[MACE-MPA-0 (machine-learned potential)] Ti5CrSe6 [P-31m] (remark: doubtful: the cell and its end members may not have kept one structure): enthalpy of mixing ΔH_mix from the P63/mmc end members TiSe and CrSe = 15.55 meV atom⁻¹
[DFT-LDA] TiCrSe2 [P-31m] (remark: doubtful: it includes the strain energy of another functional's geometry): enthalpy of mixing ΔH_mix from the P63/mmc end members TiSe and CrSe = 31.84 meV atom⁻¹